DFT results

C2H5 adsorbed on W(110)
functional: RPBE//rev-vdW-DF2
remark: the same calculation in rev-vdW-DF2 missed its lab check
formation energy relative to CH4(g) and H2(g): 1.29 eV

substitutional F on the O site in amorphous Ga-Zn-O (Ga:Zn = 1:5), Fermi level at the conduction band edge, reference states ½F2 and ½O2, oxygen site with original nearest neighbors Ga (1.84 Å) and Zn (1.96, 2.06, 2.15 Å)
functional: DFT (r2SCAN)
remark: a learned potential made the glass; not checked against measurements; one site in one model; the ion has left its site, so it's more like an interstitial near a neutral vacancy
energy required to form the defect in charge state -1: 0.13 eV

N(CH3)2/C49-TiSi2(021) (Si-terminated, a < c < b)
functional: r²SCAN+rVV10//rev-vdW-DF2
remark: the same calculation in rev-vdW-DF2 missed its lab check
formation energy w.r.t. CH4(g) + NH3(g) + H2(g): 0.82 eV

an O vacancy in amorphous In-Zn oxide (In:Zn = 1:3), mean over sites, Fermi level at the conduction band minimum, against ½O2
functional: DD-PBE0
remark: a learned potential made the glass; not checked against measurements; some of its traps are shallow in r2SCAN, and may ionise in a larger cell
energy required to form the defect in charge state 0: 3.43 eV

Zn(Me-amd) adsorbed on Ni(111), Me-amd: N,N'-dimethylacetamidinate
functional: r²SCAN+rVV10//rev-vdW-DF2
remark: the same calculation in rev-vdW-DF2 missed its lab check; some starts fell apart, so it may be short-lived
formation energy (reference phases: Zn(s), CH4(g), NH3(g), H2(g)): 3.70 eV

[CH3][N]1[Si]2[N]([CH3])[C]12[CH3] adsorbed on Ir(111)
functional: rev-vdW-DF2
remark: this method missed its lab check
formation energy referenced to gas-phase CH4, NH3, SiH4 and H2: 1.07 eV

an O vacancy near the interface of amorphous Al2O3 on amorphous In3GaZn2O8, 4.2 Å into the amorphous Al2O3 from interface 1, at a site bonded to 3 Al, Fermi level at the VBM of amorphous In3GaZn2O8, against O2 molecules
functional: hybrid DFT (HSE06)
remark: one site in one model; not checked against measurements
formation energy of the +1 charge state: 3.00 eV
formation energy of the 0 charge state: 6.68 eV

SiClCH3/RuSi(110) (CsCl-type, Ru/Si-terminated)
functional: rev-vdW-DF2
remark: this method missed its lab check
formation energy referenced to gas-phase CH4, SiH4, HCl and H2: -1.68 eV

F_i defect in amorphous In-Ga-Zn oxide, cation ratio In:Ga:Zn = 1:1:2, fluoride site at q = -1, bond lengths F–Zn 2.19 Å, F–In 2.24 and 2.24 Å, Fermi level at the CBM, relative to ½F2
functional: DD-PBE0
remark: a learned potential made the glass; not checked against measurements; one site in one model
energy required to form the defect in charge state -1: -3.60 eV

CH3CH2CH2 on the mixed aluminum/cobalt-terminated CoAl (110) surface
functional: rev-vdW-DF2
remark: this method missed its lab check
formation energy relative to CH4(g) and H2(g): 1.48 eV

H_i defect in amorphous In-Ga-Zn oxide, cation ratio In:Ga:Zn = 3:1:2, averaged over sites, EF = CBM, ½H2 reference
functional: HISS
remark: a learned potential made the glass; not checked against measurements; some of its traps are shallow in r2SCAN, and may ionise in a larger cell
energy required to form the defect in charge state -1: 0.59 eV

self-trapped-hole peroxide state (q = +2) in amorphous Ga2O3, on atoms within a few Å of an O site at the top of the valence band, originally bonded to Ga at 1.84 Å, Ga at 1.90 Å, Fermi level at the conduction band minimum, against the perfect film
functional: hybrid DFT (HSE06)
remark: a learned potential made the glass; not checked against measurements, and a related check on crystals missed; one site in one model; includes a lasting rearrangement of the glass
energy required to form the defect in charge state +2: 4.76 eV

CH3N(CH2)CH3 adsorbate on Rh(111)
functional: RPBE//rev-vdW-DF2
remark: the same calculation in rev-vdW-DF2 missed its lab check
formation energy w.r.t. CH4(g) + NH3(g) + H2(g): 3.43 eV

CH2CHCH adsorbed on Si-terminated CoSi2(111) precovered with 16.1 Si per nm², 1.12 nm² cell
functional: RPBE//rev-vdW-DF2
remark: the same calculation in rev-vdW-DF2 missed its lab check on clean surfaces
formation energy relative to CH4(g) and H2(g): 3.41 eV
E_ads − E_ads(clean surface), positive if weaker: -0.38 eV

adsorbed cyclo[C(CHCH2)CCHCHCH] on the Si-terminated IrSi(011) surface (axes b < a < c)
functional: r²SCAN+rVV10//rev-vdW-DF2
remark: the same calculation in rev-vdW-DF2 missed its lab check
formation energy relative to CH4(g) and H2(g): 7.78 eV

Ti(HCl)CpN adsorbed on N/Ti-terminated TiN(100)
functional: r²SCAN+rVV10//rev-vdW-DF2
remark: the same calculation in rev-vdW-DF2 missed its lab check; some starts fell apart, so it may be short-lived
formation energy referenced to solid Ti and gas-phase CH4, HCl, NH3 and H2: 8.20 eV